With r2SCAN+rVV10, we obtain for Ir(001)/Ta2O5(111) a spacing of 1.66 Å.